Calculated properties

low-density amorphous structure of InGaZnO4 at 4.75 grams per cubic centimetre, In atom (bonded to 5 O and 1 H; to 5 O without the defect; 2.25 Å from the defect) at an O vacancy holding one H (charge +1; as H on metal; the missing O was bonded to 2 Ga and 1 Zn; nearest metals Zn at 2.0 Å, Ga at 2.5 Å, Ga at 3.3 Å, In at 3.6 Å and In at 3.7 Å) by HSE06 on r2SCAN geometries (remark: such values missed their lab check, which had only other elements; a learned potential made the glass; includes a lasting rearrangement of the glass) → QCC C_Q for In-115 154 MHz
alpha-quartz silicon dioxide (P3221), N–Cu complex (N_O–Cu_i), charge 0, atom: Cu with 1 N at 1.84 Å and 1 O at 1.91 Å, part of the defect by PBEsol ΔSCF on r2SCAN geometries (remark: such values missed their lab check, which had only other elements) → ΔEB(Cu 2p) relative to Cu_i (q = +1) -1.19 eV